First-principles data

| Compound | Space group | Case | Method | Remark | Result |
|---|---|---|---|---|---|
| HfZrO4 | Pc | Al on Hf's site next to Al on Zr's site, polar orthorhombic phase, Hf and Zr in alternate (001) planes, charge -1, spin 1/2, about C1 symmetry | DD-PBE0 on HSE06 geometries | this charge is never the stable one | spin population summed over all Al atoms -0.01 electrons; spin population summed over all Hf atoms -0.01 electrons; spin population summed over all O atoms 1.03 electrons; spin population summed over all Zr atoms -0.01 electrons |
| Ti diffusion along the coincidence interface of Ir(111) with N-terminated TiN(111) | - | matched at 16:13 surface cells, rotated by 13.9°, TiN strained by 0.8% and 0.8% | GGA-PBEsol | the same calculation in r2SCAN missed its lab check; an idealized interface | segregation energy from the energetically most favorable site in bulk iridium (negative if exothermic) -1.84 eV |